Computed values

C1 Fe2 Ga2 Y1 (P4/mmm), zirconium incorporated on the yttrium sublattice, site fraction 1/4 by DFT (r2SCAN) → cell parameter a 3.821 Å, length of lattice vector c 5.446 Å, avg. dopant–NN distance (18 neighbors) 3.087 Å, ΔV_atom/V_atom -1.542 %
Bi3 In1 S6 (Cm), selenium incorporated on the sulfur sublattice (site 3 of 6), site fraction 1/18 by DFT (r2SCAN) (remark: doubtful: it includes the strain energy of another functional's geometry) → ΔE_sub -0.01 eV
HfZr4CN4 (Imm2), (010) surface, 6.8 Å film by DFT (r2SCAN) → E_surf 1.59 J m-2
Cu1 Sn2 Sr1 (Cmcm), (001) facet, 4.5 Å slab by hybrid DFT (HSE06) (remark: doubtful: it includes the strain energy of another functional's geometry) → E_surf 0.74 J m-2
Au3 Ca2 Y1 (Cmmm), (010) facet, 15.2 Å slab by DFT (r2SCAN) → E_vac − E_F 2.91 eV
Ga2 Pd2 Pt1 Rh1 (Pmc2_1), (110) facet, 3.6 Å slab by hybrid DFT (HSE06) → calculated E_gap 0.00 eV
C3 Hf8 N2 (C2/m), neutral vacancy on the hafnium sublattice (next to 3 C and 1 N), 26-atom cell, μ_i = μ_i(pure element) by DFT (r2SCAN) → E_form 4.98 eV
C1 Ga1 V2 (P6_3/mmc), (10-10) facet, 7.5 Å slab by hybrid DFT (HSE06) (remark: doubtful: it includes the strain energy of another functional's geometry) → E_surf 3.19 J m-2
As1 Ga3 In4 P6 (Imm2) by DFT (r2SCAN) → cell parameter a 4.051 Å, lattice parameter b 4.051 Å, length of lattice vector c 40.41 Å
Cu1 In2 Li1 S4 (I-4), nickel incorporated on the copper sublattice, site fraction 1/4 by r²SCAN+rVV10 → total spin magnetic moment of the cell 1 Bohr magnetons, largest on-site spin moment 0.900 Bohr magnetons
GaSiO3 (P-31m), (11-20) surface, 4.7 Å film by DFT (r2SCAN) (remark: doubtful: the cells may differ in a second way, such as a distortion that only some of them made, so their differences needn't come from the stated change) → ionization potential (IP) 7.38 eV
Mo1 Si8 V2 W1 (P2/m), hafnium incorporated on the vanadium sublattice (site 2 of 2), site fraction 1/4 by PET-OMat-S (machine-learned potential) → ΔE_sub 0.79 eV
Mo3IrPtAl3 (P3) by DFT-PBEsol → ΔE_f -0.25 eV per atom
Na3AlF6 (P21/c) by r²SCAN+rVV10 → calculated largest E_g near the Fermi energy 8.001 eV, calculated energy separation between the highest filled and lowest empty states 8.001 eV
MgSnP (P4/nmm), (100) surface, 8.8 Å film by hybrid DFT (HSE06) → calculated E_gap 0.00 eV
SmSF (P4/nmm), (100) surface, 3.9 Å film by DFT-PBEsol → net spin moment 1.67 μ_B/atom
akimotoite (MgSiO3) (R-3), Br substituting for O, 2.38% Br by DFT (r2SCAN) (remark: doubtful: the cell isn't fully relaxed) → total spin magnetic moment of the cell 1 Bohr magnetons, largest on-site spin moment 0.181 Bohr magnetons
Ni5 Si2 (Cccm), (110) facet, 10.0 Å slab by HSE03 → E_vac − E_F 4.82 eV
Lu2 O5 Zr1 (Cmcm), (001) facet, 10.7 Å slab by DFT-PBEsol → EA 1.39 eV
Ag1 F4 Na1 (I4/mcm), neutral vacancy on the sodium sublattice, 24-atom simulation cell by DFT-PBEsol (remark: doubtful: the moment doesn't fit the electron count, so bands are partly filled on this k-mesh) → calculated largest E_g near the Fermi energy 1.490 eV, calculated energy separation between the highest filled and lowest empty states 0.000 eV
Ag2 Au6 Mn1 (C2/m) by r²SCAN+rVV10 (remark: doubtful: it includes the strain energy of another functional's geometry) → ΔE_f -0.14 eV per atom
Heusler HfNi2Al (Fm-3m), (110) facet, 10.6 Å slab by DFT (r2SCAN) → E_vac − E_F 4.15 eV
Tl2ReCl2Br4 (C2/m), (110) surface, 23.0 Å film by DFT (r2SCAN) (remark: not the ground state) → ionization potential (IP) 6.10 eV
Cu2 Hf1 (P6/mmm), (10-11) facet, 15.6 Å slab by DFT-PBEsol → E_vac − E_F 4.24 eV